GGA-PBEsol run on TaVN₂ (space group P3m1) finished: mean density of states in a window of roughly ±0.4 eV centred on EF = 0.554 states/eV per atom
LDA run on Ga₅N₄As (space group R3m) finished: volume per atom = 12.8 Å^3/atom
GGA-PBEsol run on V2H (space group C2/m), +1% biaxial strain in the (001) plane finished: longest V–X distance (X = first-shell neighbor) = 1.775 Å, perpendicular strain ε⊥ along the (001) normal = -1.013 %
r²SCAN run on KAuS (space group Cmcm) finished: calculated E_gap = 2.45 eV